First-principles data

clean Cu(111), reaction HfCp(NMe2)3 → C11H22HfN3* + H* (by C-H scission; HfCp(NMe2)3 = (cyclopentadienyl)tris(dimethylamido)hafnium) at a full inhibitor layer of iodoethane (bound by EtI → C2H5* + I*; 2.7 per nm²), slab cell with a surface area of 1.48 nm² by rev-vdW-DF2//r2SCAN+rVV10 (remark: not checked against measurements; a product has no bond to the surface, and might desorb; the inhibitors move aside, over an unknown barrier) -> reaction energy from the separated reactants to the adsorbed products 0.08 eV
C2H2* + O* → CHC* + OH* on Mo(110) by r2SCAN+rVV10//rev-vdW-DF2 (remark: not checked against measurements) -> surface reaction energy ΔE, each adsorbate in its own cell 1.09 eV
decomposition of surface-bound SiClN(CH3)2 to SiN(CH3)2* and Cl* on Ru/Si-terminated CsCl-type RuSi (110) by optB88-vdW//rev-vdW-DF2 (remark: not checked against measurements) -> surface reaction energy ΔE, each adsorbate in its own cell 0.66 eV
elementary step *SiH3F → *SiH2F + *H on the Si/Ti-terminated (131) facet of TiSi2 (C54 structure, a < b < c) by r2SCAN+rVV10//rev-vdW-DF2 (remark: not checked against measurements) -> surface reaction energy ΔE, each adsorbate in its own cell -0.60 eV
OSG (SiCOH) with one methyl group per three Si atoms (modeled as Si30C10O55H30), reaction Si-O + NH3 → Si-NH2 + H-O of one molecule with one Si-O bond, representative scissile bond of 1.62 Å, attacked Si center 4-fold coordinated by O, departing O 2-fold by Si with a bond angle of 137° by r2SCAN+rVV10 (remark: this method missed its lab check on reaction energies; the glass is a bond-switching model) -> ΔrE relative to the infinitely separated molecule and glass, negative if exoergic 1.19 eV
the reaction TaCp(CO)* → Ta(CO)* + (Cp)* on N-terminated ε-TaN(10-11) by r2SCAN+rVV10//rev-vdW-DF2 (remark: this method puts whole depositions too far uphill) -> surface reaction energy ΔE, each adsorbate in its own cell 1.20 eV
NH2/NH-terminated amorphous Si3N4 (4.3 NH2/nm², 4.3 NH/nm²), reaction [C5HF6O2]* + MoCl5 → Cl* + [C5HF6O2]MoCl4 at a full inhibitor layer of hexafluoroacetylacetone (enol) (bound by Hhfac + NH2* → C5HO2F6* + NH3; 1.7 per nm²), less one molecule per cell,, slab cell with a surface area of 1.16 nm² by rev-vdW-DF2//r2SCAN+rVV10 (remark: not checked against measurements; its edge-sharing tetrahedra may be unusually reactive; one patch of a glass that a learned potential made; other bonds change too; the slab has a lower form) -> reaction energy from the separated reactants to the adsorbed products -1.14 eV, energy of the separated products relative to the separated reactants -0.29 eV
BOC(CH3)(CHC(CH3)(O))(a) fragmentation to acac(a) + B(a) on (0001)-oriented ruthenium, acac: acetylacetonate by rev-vdW-DF2 (remark: not checked against measurements) -> surface reaction energy ΔE, each adsorbate in its own cell 0.43 eV